Simulation summary

uncovered Mo(110) vs. NH$_{2}$/NH-terminated amorphous Si$_{3}$N$_{4}$ (4.3 and 4.3 per nm² respectively), initial uptake of MoCl5 after the inhibitor butanal (100 Pa; a full layer wherever it stays), at 10 Pa precursor / transition-state theory on optB88-vdW//r²SCAN+rVV10 (no better than guessing on published processes) (remark: r2SCAN+rVV10 missed its lab check on sticking probabilities; first steps on ideal surfaces, not a film's selectivity; one patch of a glass that a learned potential made; the limits are for a further step that takes 1 s or no time; the slab has a lower form; this approach missed its lab check on selectivity; uptake on Mo(110) is rough; uptake on Si3N4 may be too high) / lower limit of log_10[R$_{uptake}$(Mo(110))/R$_{uptake}$(Si$_{3}$N$_{4}$)] at 250 °C -3.0 / lower limit of log_10[R$_{uptake}$(Mo(110))/R$_{uptake}$(Si$_{3}$N$_{4}$)] at 400 °C -6.4 / lower limit of log_10[R$_{uptake}$(Mo(110))/R$_{uptake}$(Si$_{3}$N$_{4}$)] at 550 °C -8.1 / upper limit of the log10 uptake-rate ratio Mo(110)/Si$_{3}$N$_{4}$ at 250 °C 0.0 / upper limit of the log10 uptake-rate ratio Mo(110)/Si$_{3}$N$_{4}$ at 400 °C -1.9 / upper limit of the log10 uptake-rate ratio Mo(110)/Si$_{3}$N$_{4}$ at 550 °C -2.0